First-principles data

| compound | symmetry | method | result |
|---|---|---|---|
| ZrNb2Al4 | I4/mmm | DFT-r2SCAN | Nb quadrupolar coupling constant CQ (absolute value) 65.3 MHz; highest pure quadrupole resonance frequency of niobium 10.9 MHz; zz component of the Al electric-field-gradient tensor in its principal axis system -3.11 ×10²¹ V/m²; Al-site field-gradient asymmetry parameter 0.04; Al quadrupolar coupling constant CQ (absolute value) 11.0 MHz; highest pure quadrupole resonance frequency of aluminum 3.30 MHz |
| Co2Ni2Pt | C2/m | DFT-r2SCAN | Ni quadrupolar coupling constant CQ (absolute value) 2.05 MHz; highest pure quadrupole resonance frequency of nickel 1.07 MHz |
| Ba4SrO5 | I4/m | DFT-r2SCAN | Sr quadrupolar coupling constant CQ (absolute value) 33.3 MHz; highest pure quadrupole resonance frequency of strontium 5.55 MHz |
| Sr2RhInN | P4/mmm | DFT-r2SCAN | N quadrupolar coupling constant CQ (absolute value) 1.96 MHz; highest pure quadrupole resonance frequency of nitrogen 1.47 MHz |
| Sc5InAl2 | I4/mcm | DFT-r2SCAN | Al quadrupolar coupling constant CQ (absolute value) 3.14 MHz; highest pure quadrupole resonance frequency of aluminum 0.892 MHz |
| Sc2HfSi2 | P4/mbm | DFT-r2SCAN | Hf quadrupolar coupling constant CQ (absolute value) 1338 MHz; highest pure quadrupole resonance frequency of hafnium 287 MHz; zz component of the Si electric-field-gradient tensor in its principal axis system 2.18 ×10²¹ V/m²; Si-site field-gradient asymmetry parameter 0.98 |
| La5RuIn | P4/mmm | DFT-r2SCAN | In quadrupolar coupling constant CQ (absolute value) 43.8 MHz; highest pure quadrupole resonance frequency of indium 7.29 MHz |
| C9H15CoNO7P2 | Cc | r2SCAN+rVV10 | Co quadrupolar coupling constant CQ (absolute value) 101 MHz; highest pure quadrupole resonance frequency of cobalt 21.4 MHz |
| CsGdMnSe3 | Cmcm | r2SCAN+rVV10 | Gd quadrupolar coupling constant CQ (absolute value) 198 MHz; highest pure quadrupole resonance frequency of gadolinium 102 MHz; zz component of the Mn electric-field-gradient tensor in its principal axis system -3.39 ×10²¹ V/m²; Mn-site field-gradient asymmetry parameter 0.24; Mn quadrupolar coupling constant CQ (absolute value) 27.0 MHz; highest pure quadrupole resonance frequency of manganese 8.02 MHz |
| KCdRuCl6 | P312 | r2SCAN+rVV10 | Cl quadrupolar coupling constant CQ (absolute value) 26.6 MHz; highest pure quadrupole resonance frequency of chlorine 14.7 MHz |
| LaScPt2Ga | I-4m2 | DFT-r2SCAN | Sc quadrupolar coupling constant CQ (absolute value) 9.99 MHz; highest pure quadrupole resonance frequency of scandium 2.14 MHz; zz component of the Ga electric-field-gradient tensor in its principal axis system 1.04 ×10²¹ V/m²; Ga-site field-gradient asymmetry parameter 0.00; Ga quadrupolar coupling constant CQ (absolute value) 4.29 MHz; highest pure quadrupole resonance frequency of gallium 2.14 MHz |
| CsGeTaSe5 | P-1 | r2SCAN+rVV10 | Ge quadrupolar coupling constant CQ (absolute value) 20.6 MHz; highest pure quadrupole resonance frequency of germanium 3.31 MHz; zz component of the Ta electric-field-gradient tensor in its principal axis system 5.49 ×10²¹ V/m²; Ta-site field-gradient asymmetry parameter 0.31; Ta quadrupolar coupling constant CQ (absolute value) 421 MHz; highest pure quadrupole resonance frequency of tantalum 89.3 MHz |
| K2ZrGe2O7 | C2/c | DFT-r2SCAN | Zr quadrupolar coupling constant CQ (absolute value) 14.4 MHz; highest pure quadrupole resonance frequency of zirconium 3.82 MHz; zz component of the Ge electric-field-gradient tensor in its principal axis system 6.85 ×10²¹ V/m²; Ge-site field-gradient asymmetry parameter 0.31; Ge quadrupolar coupling constant CQ (absolute value) 32.5 MHz; highest pure quadrupole resonance frequency of germanium 5.37 MHz |
| MnO(SO4) | Pnma | r2SCAN+U | S quadrupolar coupling constant CQ (absolute value) 2.21 MHz; highest pure quadrupole resonance frequency of sulfur 1.16 MHz |
| HfPd9Bi2 | P4/mmm | DFT-r2SCAN | Bi quadrupolar coupling constant CQ (absolute value) 63.0 MHz; highest pure quadrupole resonance frequency of bismuth 10.5 MHz |
| Mg14AlCrO16 | Pmmm | r2SCAN+U | Cr quadrupolar coupling constant CQ (absolute value) 28.4 MHz; highest pure quadrupole resonance frequency of chromium 14.7 MHz |